Compound	Functional	Remark	Average distance from the Ti site to its 7 nearest neighbors [angstrom]
titanium dioxide-II	GGA-PBE	doubtful: the result may have an error that comes from the set-up or the analysis	2.157